Simulation summary

compound & space group & system & method & atomic spin population (Voronoi partitioning) [electrons] & PAW-sphere s spin population of the atom [electrons] & p contribution to the site's PAW-sphere spin magnetisation [electrons] & d-projected spin magnetization within the atom's PAW sphere [electrons] & N$_{f}$↑ − N$_{f}$↓ in the atom's PAW sphere [electrons] \\
\hline
ordered Hf$_{0.5}$Zr$_{0.5}$O$_{2}$ & Pc & W$_\text{Hf}$-La$_\text{Hf}$, polar orthorhombic phase, Hf and Zr in alternate (001) planes, charge -1, spin 1, about C1 symmetry, nucleus: W with 7 O at 2.02 to 2.19 Å, part of the defect and with the most spin & HSE06 hybrid DFT & 1.515 & 0.070 & 0.005 & 1.448 & 0.001 \\